Computed values

According to PBEsol (partly with r2SCAN force constants) + T-matrix and Boltzmann transport, a Nb-for-Si substitution (NbSi) in 3C-SiC in F-43m (charge +1, no free-carrier scattering, 1e20 defects/cm³) (remark: the same calculation in r2SCAN missed its lab check on dopants that give free carriers; the defect's scattering is probably a little low; may not be converged in the phonon mesh; from a small supercell, whose images affect the defect strongly) has a κL (300 K, defect IFC perturbation only) of 290 W/m-K.
According to HSE06 (partly with r2SCAN force constants) + T-matrix and Boltzmann transport, a Ge-for-Ga substitution (GeGa) in beta-Ga2O3 in C2/m (tetrahedral Ga site, charge +1, no free-carrier scattering, 1e20 defects/cm³, axes b < c < a) (remark: the same calculation in r2SCAN missed its lab check on dopants that give free carriers; the defect's scattering is probably a little low) has a κL along a at 300 K of 12.0 W/m-K, a lattice thermal conductivity along the b axis at 300 K of 19.2 W/m-K and a lattice thermal conductivity κL along c* at 300 K of 16.1 W/m-K.
According to HSE06 (partly with r2SCAN force constants) + T-matrix and Boltzmann transport, Mg on In's site in ZnInGaO4 in R3m (ordered model, charge -1, no free-carrier scattering, 1e20 defects/cm³, averaged over directions) (remark: the same calculation in r2SCAN missed its lab check on dopants that give free carriers; the real, disordered material conducts heat much less well) has a lattice thermal conductivity at 300 K with defect scattering from the mass difference only of 23.7 W/m-K.
According to HSE06 (partly with r2SCAN force constants) + T-matrix and Boltzmann transport, a Te-for-Sb substitution (TeSb) in AlSb (charge +1, no free-carrier scattering, 1e20 defects/cm³) (remark: the same calculation in r2SCAN missed its lab check on dopants that give free carriers; the defect's scattering is probably a little low) has a κL (300 K, defect IFC perturbation only) of 58.9 W/m-K.
According to PBEsol (partly with r2SCAN force constants) + T-matrix and Boltzmann transport, a Ba-for-Mg substitution (BaMg) in MgO (neutral, 1e20 defects/cm³) (remark: the same calculation in r2SCAN missed its lab check) has a lattice thermal conductivity κL at 300 K for a boundary mean free path of 20 nm of 15.1 W/m-K, a lattice thermal conductivity κL at 300 K for a boundary mean free path of 100 nm of 21.9 W/m-K and a lattice thermal conductivity κL at 300 K for a boundary mean free path of 1000 nm of 27.6 W/m-K.
At the HSE06 (partly with r2SCAN force constants) + T-matrix and Boltzmann transport level, the O interstitial (O_{i}) in AlN (charge +1, 1 unpaired electron, no free-carrier scattering, 1e20 defects/cm³, averaged over directions) (remark: the same calculation in r2SCAN missed its lab check on dopants that give free carriers; the defect's scattering is probably a little low; leaves out scattering by the defect's spin or reorientation) shows a lattice thermal conductivity κL at 300 K for a boundary mean free path of 20 nm of 28.9 W/m-K, a lattice thermal conductivity κL at 300 K for a boundary mean free path of 100 nm of 60.9 W/m-K and a lattice thermal conductivity κL at 300 K for a boundary mean free path of 1000 nm of 110 W/m-K.
According to PBEsol (partly with r2SCAN force constants) + T-matrix and Boltzmann transport, a C-for-B substitution (CB) in c-BN (charge -1, C relaxed off the site, no free-carrier scattering) (remark: the same calculation in r2SCAN missed its lab check on dopants that give free carriers; the defect's scattering is probably a little low) has a lattice thermal conductivity (LTC) with 1 × 10^17 defects/cm^3 at T = 300 K of 867 W/m-K, a phonon heat conductivity for 1 × 10¹⁸ defects per cubic centimetre at 300 K of 857 W/m-K, a κ_lat(300 K) at a defect concentration of 1×10¹⁹ cm⁻³ of 769 W/m-K, a lattice thermal conductivity (LTC) with 1 × 10^20 defects/cm^3 at T = 300 K of 464 W/m-K and a lattice part of the thermal conductivity at 300 K with 1 × 10²¹ defects per cm³ of 199 W/m-K.
According to r2SCAN + T-matrix and Boltzmann transport, the O interstitial (O_{i}) in cubic diamond (C) (neutral) (remark: this method missed its lab check; rough, as an atom is too loosely held to be harmonic) has a lattice thermal conductivity (LTC) with 1 × 10^17 defects/cm^3 at T = 300 K of 2330 W/m-K, a phonon heat conductivity for 1 × 10¹⁸ defects per cubic centimetre at 300 K of 2270 W/m-K, a κ_lat(300 K) at a defect concentration of 1×10¹⁹ cm⁻³ of 1860 W/m-K, a lattice thermal conductivity (LTC) with 1 × 10^20 defects/cm^3 at T = 300 K of 940 W/m-K and a lattice part of the thermal conductivity at 300 K with 1 × 10²¹ defects per cm³ of 327 W/m-K.
At the PBEsol (partly with r2SCAN force constants) + T-matrix and Boltzmann transport level, Al on a lattice site (AlGe) in Ge (charge -1, no free-carrier scattering, 1e20 defects/cm³) (remark: the same calculation in r2SCAN missed its lab check on dopants that give free carriers; the host's gap nearly or wholly closes in this functional) shows a lattice thermal conductivity κL at 300 K for a boundary mean free path of 20 nm of 6.69 W/m-K, a lattice thermal conductivity κL at 300 K for a boundary mean free path of 100 nm of 13.6 W/m-K and a lattice thermal conductivity κL at 300 K for a boundary mean free path of 1000 nm of 24.6 W/m-K.
According to r2SCAN + T-matrix and Boltzmann transport, interstitial Fe in bixbyite In2O3 in Ia-3 (charge +2, 4 unpaired electrons, no free-carrier scattering) (remark: this method missed its lab check on dopants that give free carriers; the defect's scattering is probably a little low; leaves out scattering by the defect's spin or reorientation; may not be converged in the phonon mesh; rough, as an atom is too loosely held to be harmonic) has a lattice thermal conductivity (LTC) with 1 × 10^17 defects/cm^3 at T = 300 K of 13.4 W/m-K, a phonon heat conductivity for 1 × 10¹⁸ defects per cubic centimetre at 300 K of 13.2 W/m-K, a κ_lat(300 K) at a defect concentration of 1×10¹⁹ cm⁻³ of 12.0 W/m-K and a lattice thermal conductivity (LTC) with 1 × 10^20 defects/cm^3 at T = 300 K of 7.97 W/m-K.
At the r2SCAN + T-matrix and Boltzmann transport level, a W-for-Al substitution (WAl) in alpha-Al2O3 (charge +3, no free-carrier scattering, 1e20 defects/cm³, averaged over directions) (remark: this method missed its lab check on dopants that give free carriers) shows a lattice thermal conductivity at 300 K with defect scattering from the mass difference only of 27.9 W/m-K.
At the PBEsol (partly with r2SCAN force constants) + T-matrix and Boltzmann transport level, N on O's site in wurtzite BeO in P63mc (charge -1, no free-carrier scattering, 1e20 defects/cm³, averaged over directions) (remark: the same calculation in r2SCAN missed its lab check on dopants that give free carriers; the change in the bonds probably reaches beyond the atoms calculated) shows a lattice thermal conductivity at 300 K with defect scattering from the mass difference only of 366 W/m-K.
At the r2SCAN + T-matrix and Boltzmann transport level, an O-for-P substitution (OP) in InP (charge +1, no free-carrier scattering, 1e20 defects/cm³) (remark: this method missed its lab check on dopants that give free carriers; the change in the bonds probably reaches beyond the atoms calculated) shows a lattice thermal conductivity at 300 K with defect scattering from the mass difference only of 61.8 W/m-K.
At the r2SCAN + T-matrix and Boltzmann transport level, Be on a lattice site (BeSi) in Si (charge -2, no free-carrier scattering, 1e20 defects/cm³) (remark: this method missed its lab check on dopants that give free carriers) shows a lattice thermal conductivity at 300 K with defect scattering from the mass difference only of 142 W/m-K and a κL (300 K, defect IFC perturbation only) of 134 W/m-K.
According to PBEsol (partly with r2SCAN force constants) + T-matrix and Boltzmann transport, an O-for-N substitution (ON) in beta-Si3N4 (2c (on the threefold axis) N site, charge +1, no free-carrier scattering, 1e20 defects/cm³, averaged over directions) (remark: the same calculation in r2SCAN missed its lab check on dopants that give free carriers; the defect's scattering is probably a little low; this method makes the pure crystal's conductivity far too high) has a lattice thermal conductivity κL at 300 K for a boundary mean free path of 20 nm of 22.0 W/m-K, a lattice thermal conductivity κL at 300 K for a boundary mean free path of 100 nm of 53.8 W/m-K and a lattice thermal conductivity κL at 300 K for a boundary mean free path of 1000 nm of 108 W/m-K.
At the r2SCAN + T-matrix and Boltzmann transport level, Sb on Al's site in zinc-blende AlP in F-43m (charge +2, no free-carrier scattering, 1e20 defects/cm³) (remark: this method missed its lab check on dopants that give free carriers; the defect's scattering is probably a little low) shows a lattice thermal conductivity κL at 300 K for a boundary mean free path of 20 nm of 10.4 W/m-K, a lattice thermal conductivity κL at 300 K for a boundary mean free path of 100 nm of 19.7 W/m-K and a lattice thermal conductivity κL at 300 K for a boundary mean free path of 1000 nm of 29.9 W/m-K.
At the HSE06 (partly with r2SCAN force constants) + T-matrix and Boltzmann transport level, an Er-for-Si substitution (ErSi) in zinc blende GeSi in F-43m (ordered model, charge +1, Er relaxed off the site, no free-carrier scattering, 1e20 defects/cm³) (remark: the same calculation in r2SCAN missed its lab check on dopants that give free carriers; rough, as its electronic state depends on the k-points; the real, disordered material conducts heat much less well) shows a lattice thermal conductivity κL at 300 K for a boundary mean free path of 20 nm of 6.34 W/m-K, a lattice thermal conductivity κL at 300 K for a boundary mean free path of 100 nm of 10.7 W/m-K and a lattice thermal conductivity κL at 300 K for a boundary mean free path of 1000 nm of 14.8 W/m-K.
At the HSE06 (partly with r2SCAN force constants) + T-matrix and Boltzmann transport level, Si on P's site in zinc-blende BP in F-43m (charge -1, no free-carrier scattering) (remark: the same calculation in r2SCAN missed its lab check on dopants that give free carriers; the change in the bonds probably reaches beyond the atoms calculated) shows a lattice thermal conductivity (LTC) with 1 × 10^17 defects/cm^3 at T = 300 K of 536 W/m-K, a phonon heat conductivity for 1 × 10¹⁸ defects per cubic centimetre at 300 K of 535 W/m-K, a κ_lat(300 K) at a defect concentration of 1×10¹⁹ cm⁻³ of 531 W/m-K, a lattice thermal conductivity (LTC) with 1 × 10^20 defects/cm^3 at T = 300 K of 496 W/m-K and a lattice part of the thermal conductivity at 300 K with 1 × 10²¹ defects per cm³ of 357 W/m-K.
According to PBEsol (partly with r2SCAN force constants) + T-matrix and Boltzmann transport, a Fe-for-Al substitution (FeAl) in AlAs (neutral, 5 unpaired electrons, 1e20 defects/cm³) (remark: the same calculation in r2SCAN missed its lab check; leaves out scattering by the defect's spin or reorientation) has a lattice thermal conductivity at 300 K with defect scattering from the mass difference only of 59.0 W/m-K and a κL (300 K, defect IFC perturbation only) of 49.5 W/m-K.
According to r2SCAN + T-matrix and Boltzmann transport, the Cr interstitial (Cr_{i}) in zinc blende BAs (neutral, 1e20 defects/cm³) (remark: this method missed its lab check) has a κL (300 K, massless defect, IFC perturbation only) of 122 W/m-K.
At the r2SCAN + T-matrix and Boltzmann transport level, a La-for-Hf substitution (LaHf) in monoclinic HfO2 in P2_1/c (charge -1, no free-carrier scattering, averaged over directions) (remark: this method missed its lab check on dopants that give free carriers; the defect's scattering is probably a little low; the host's anharmonic force constants fit less well than usual) shows a lattice thermal conductivity (LTC) with 1 × 10^17 defects/cm^3 at T = 300 K of 13.0 W/m-K, a phonon heat conductivity for 1 × 10¹⁸ defects per cubic centimetre at 300 K of 13.0 W/m-K, a κ_lat(300 K) at a defect concentration of 1×10¹⁹ cm⁻³ of 12.7 W/m-K, a lattice thermal conductivity (LTC) with 1 × 10^20 defects/cm^3 at T = 300 K of 10.9 W/m-K and a lattice part of the thermal conductivity at 300 K with 1 × 10²¹ defects per cm³ of 5.98 W/m-K.
At the r2SCAN + T-matrix and Boltzmann transport level, Cd on Ga's site in wurtzite GaN in P63mc (charge -1, no free-carrier scattering, 1e20 defects/cm³, averaged over directions) (remark: this method missed its lab check on dopants that give free carriers) shows a lattice thermal conductivity at 300 K with defect scattering from the mass difference only of 175 W/m-K.